Calculated properties

amorphous In-Ga-Zn-O (In:Ga:Zn = 1:2:1), Ga atom (neighbours O at 1.90, 1.91, 1.94 and 2.12 Å; H at 1.58 Å; nearest metal Zn at 2.90 Å; 1.58 Å from the defect) at an O vacancy with one H 3.5 Å away (charge -1; as H on metal; the missing O was bonded to 1 In and 2 Ga; the metals nearest to the vacant site are In at 1.5 Å, Ga at 1.7 Å, In at 2.6 Å, Ga at 2.9 Å and Ga at 3.2 Å) / HSE06 on r2SCAN geometries (remark: such values missed their lab check; a learned potential made the glass; metals trap two of the electrons, and in HSE06 such forms are almost never as stable as charge +1) / ⁷¹Ga C_Q: -17.8 MHz / asymmetry parameter η of the electric field gradient tensor: 0.38
rutile titanium dioxide (P4₂/mnm, no. 136), Ga-vacancy pair (GaTi–VO), charge 0, spin 1/2, about C1 symmetry, nucleus: Ti with 6 O at 1.86 to 2.03 Å, 2.83 Å from the atom with the most spin / r2SCAN on HSE06 geometries (remark: hardly checked against measurements for such a metal; the defect's images may have set the spin's place; much of the isotropic part may be the PAW potential's error; the orbital term is left out, and may be large; in a test radical the isotropic part was over 25% off the all-electron value) / isotropic hyperfine parameter a for ⁴⁷Ti: 1.34 MHz
alpha-cristobalite SiO₂ (101) surface carrying 4.9 × 10¹⁴ single silanols/cm², band of the Si-O stretch of OH bonded to Si (mixed with the motion of the slab's own bonds; bend of OH bonded to Si; the higher in wavenumber of 2 such; 6 modes per cell) at the reacting site after the step O-SiMe3* + BCl3 → O-BCl2* + SiMe3Cl (earlier: SiMe3(NMe2) binds at O-H and loses NMe2 as HNMe2), 1.6 nm² supercell / rev-vdW-DF2 (remark: such values missed their lab check in r2SCAN+rVV10; the product may have lower forms) / intensity-weighted mean harmonic frequency: 944 cm-1
Σ7 (0001) twist grain boundary in hcp Ti / RPBE (remark: not checked against measurements) / work of separation per unit area: 3.24 J m⁻²
V_O near an interface of HfO₂/SiO₂/Si(001), 0.9 Å into the amorphous HfO2 from interface 3, the second interface of SiO2 with HfO2, at a site bonded to 2 Hf + 1 Si, Fermi level at the VBM of Si, against O2 molecules / HISS (remark: one site in one model; includes a wider rearrangement of the stack; its rebonding leaves an atom further out short of a bond; not converged with the cell's size; a lower structure may be missing; not checked against measurements) / ΔE_f, charge state +2: 4.53 eV
reaction HiPr-amd* → iPr-amd* + H* on Al/Cu-terminated θ-CuAl2(101), HiPr-amd: N,N'-diisopropylacetamidine, iPr-amd: N,N'-diisopropylacetamidinate / optB88-vdW//rev-vdW-DF2 (remark: not checked against measurements) / ΔE_rxn (species adsorbed separately): -0.44 eV
the reaction Si3H8* → SiH3SiH2SiH2* + H* on Si-terminated PtSi(011) (axes b < a < c) precovered with 3.8 CH3 per nm², 1.58 nm² cell / r2SCAN+rVV10//rev-vdW-DF2 (remark: the same calculation in rev-vdW-DF2 missed its lab check on clean surfaces' barriers; any barrier to entering the layer is left out) / energy of the activated complex relative to the reactant in the gas phase: -0.25 eV
beta-Ga2O3 (C2/m), Ti on Ga's site next to a vacancy of O, on the Ga site with 6 O neighbours at a mean 2.00 Å and the O site with 3 Ga neighbours at a mean 1.87 Å, net spin 0 μB at charge +1 and 1 μB at charge 0 / DD-r2SCAN (remark: the pair isn't bound at some charges; such values missed their lab check) / vertical emission energy for radiative electron capture at charge state +1: 0.51 eV / vertical photoionisation energy for electron release from charge state 0: 2.88 eV
cubic trinickel silicide (Pm3̄m, no. 221), L1_2 phase, under uniaxial tensile stress along [111] / r2SCAN (remark: past the first instability in r2SCAN) / tensile stress (true) at 25% extension: 33.8 GPa / tensile stress (true) at 27.5% extension: 33.1 GPa
sublimation 1/2 Co2(C8H17N2)4(s) → CoC16H34N4(g) (C8H17N2 has SMILES CC[N-]C(C)=NC(C)(C)C), molecular solid, P21/c, 4 f.u. per primitive cell / r2SCAN-D4//rev-vdW-DF2 (remark: the same calculation in rev-vdW-DF2 missed its lab check on differences between like compounds) / magnitude of the static lattice energy (vibrations neglected): 120.1 kJ/mol / ΔH_subl at 298 K (est., static energy less 2RT): 115.1 kJ/mol
the reaction Si3H8* + Br* → SiH3SiH2SiH2* + HBr* on Si-terminated tetragonal WSi2(112) precovered with 6.4 Br per nm², 1.24 nm² cell / harmonic transition-state theory on RPBE//rev-vdW-DF2 (remark: the surface itself rearranges; the layer rearranges into a higher form than its reference, and a lower one may exist; the layer has a lower arrangement that the search missed; the barrier may be too high, as the path starts above the reactants' lowest state) / log₁₀(k_1/s⁻¹), forward step, per site with θ = 1 for each adsorbed reactant, T = 200 °C: -19.4 / log₁₀(k_1/s⁻¹), forward step, per site with θ = 1 for each adsorbed reactant, T = 300 °C: -14.0 / log₁₀(k_1/s⁻¹), forward step, per site with θ = 1 for each adsorbed reactant, T = 400 °C: -10.2
Si on C's site near the interface of nitrided SiO2 on the polar faces of 4H-SiC, 3.8 Å into the 4H-SiC from interface 1, the Si face, (0001), of 4H-SiC against nitrided SiO2, at a site bonded to 4 Si / TASK (remark: one site in one model; shallow levels aren't counted) / stable charge state at the VBM of 4H-SiC: 1 e / equilibrium charge state at E_F = E_C in 4H-SiC: 0.00 e
monoclinic zirconia (P2₁/c, no. 14), N-Nb pair (NO–NbZr), lowest formation energy configuration for each q / HSE06 (remark: the pair may not be bound; not checked against measurements) / relaxation volume in charge state -2 with the Fermi level at the valence band maximum: 3.4 Å3 / relaxation volume for q = -2, E_F at the CBM: 4.5 Å3
cubic boron arsenide (F4̄3m, no. 216), [111] tensile test at a constant confining pressure of 8 GPa, other stresses relaxed, stress and strain measured from the hydrostatically compressed state / r2SCAN / lateral strain in the [11̄0] direction at 15% elongation: -1.0 % / lateral strain in the [11̄0] direction at 17.5% elongation: -1.1 % / lateral strain in the [11̄0] direction at 18.8% elongation: -1.1 % / lateral strain in the [11̄0] direction at 20% elongation: -1.1 %
a-InGaZnO₄ (6.9 OH/nm²), surface O atom (bonded to Ga and In, and to Sn of the adsorbate; 1.2 Å below the adsorbate-free surface's top heavy atom) beside the adsorbed product of the step O-SnMe3* + H2O → O-SnMe2(OH)* + CH4 (earlier: SnMe4 binds at O-H and loses Me as CH4), at a coverage of 0.86/nm² / r2SCAN+rVV10 (remark: one small patch, and a learned potential made the glass; the surface is metastable, as it has a lower form; the product may have lower forms) / O–Ga bond length: 1.86 Å / O–In bond length: 2.17 Å / substrate–adsorbate bond distance d(O–Sn): 2.03 Å
hexagonal ruthenium (P6₃/mmc, no. 194), unsupported (101̄0) film with a thickness of 1.17 nm, made, atomic layers: 10, termination: Ru on both faces, cut 0.78 Å above the adjacent layer, top-face adsorbate: ordered Cl, 8.7 at./nm² / PBEsol on rescaled r2SCAN geometries (remark: this method missed its lab check on elements' work functions) / (Φ_top + Φ_bottom)/2: 4.97 eV
one Zr atom on defect-free freestanding single-layer InSe / HSE06+rVV10 on r2SCAN+rVV10 geometries (remark: the same calculation in r2SCAN+rVV10 missed its lab check; a lower state that displaces an atom of the sheet isn't counted) / −ΔE_ads at the most stable site, relative to the free atom: 3.93 eV
interstitial Ga atom in amorphous hydrogenated silicon carbonitride, a-SiCN:H, containing 21 at.% H, q = +3, E_F = E_g/2 above the VBM, average of the lowest-energy sites of all cells / r2SCAN+rVV10 on r2SCAN geometries (remark: not checked against measurements; the glass is a bond-switching model; the guest binds to a flaw of the glass in some cells; the glass settled further in some cells) / solution energy with bulk gallium as the reference state: 3.41 eV / insertion energy relative to an isolated Ga atom: 0.38 eV
otherwise H-covered Si(001)-2×1, reaction Sb(CH3)3(g) → Sb(CH3)2* + CH3* (dissociative adsorption) at neighbouring atoms of two dimers in one row (bare Si and bare Si), 2.36 nm² cell / rev-vdW-DF2//r2SCAN+rVV10 (remark: r2SCAN+rVV10 missed its lab check on barriers) / activation energy from the adsorbed state: 1.23 eV / E_TS − E(separated reactants): -0.21 eV / reverse activation energy: 2.77 eV
bare α-Al2O3(1-102), C atom (bonded to O and 2 C; one of 2 alike) of intact adsorbed acetylacetone (enol), coverage 0.82 per nm² / HSE06 ΔSCF on r2SCAN+rVV10 geometries (remark: not checked against measurements; at best metastable, as a reacted form is lower; less sure, as electrons probably drifted into a level that the hole pulls down) / core-level C 1s binding-energy shift relative to C bonded to O and 2 C in gaseous Hacac, C-O 1.25 Å, C-C 1.43 to 1.50 Å: 0.35 eV
amorphous In-Ga-Zn-O (In:Ga:Zn = 10:1:1), Ga atom (with a share of the trapped electrons; neighbours O at 1.86, 1.88 and 1.96 Å; nearest metal In at 2.78 Å; 1.81 Å from the defect) at an O vacancy (charge 0; the missing O was bonded to 2 In and 1 Ga; nearest metals In at 1.7 Å, Ga at 1.8 Å, In at 2.6 Å, Zn at 3.7 Å and Ga at 3.8 Å) / r2SCAN (remark: not checked against measurements; a learned potential made the glass; with the core hole its sign may differ) / initial-state chemical shift of the Ga 1s binding energy from its mean in the defect-free film: 0.72 eV / Ga 1s binding energy shift without final-state effects, relative to the same atom in the absence of the defect: 0.34 eV
F/AlN(0001) at θ = 0.75 F per surface Al, Al atom (bonded to 2 C and Cl, and to F of the surface) of intact adsorbed AlMe2Cl, at a coverage of 1.00/nm² / r2SCAN ΔSCF on r2SCAN+rVV10 geometries (remark: its lab check passed, but had no case like this; the slab has an unscreened polarization field; at best metastable, as a reacted form is lower; a bond of the surface opens) / final-state component of the Al 2p3/2 CLS (referenced to the substrate line): 0.61 eV
alpha-beryllium oxide, substitutional F on the O site (FO), Cs-symmetric defect, net charge -1 / PBEsol at r2SCAN's lattice / shortest F–Be bond length at the defect: 1.500 Å
gas-phase reaction Al(CH3)Br2 → Al(CH3)Br + Br / a collision-limit estimate on ωB97M-V//PBE0-D3(BJ) with Lindemann falloff (remark: not checked against measurements) / log k upper limit (base 10, k in s⁻¹) at 300 °C and 100 Pa N₂: -21.8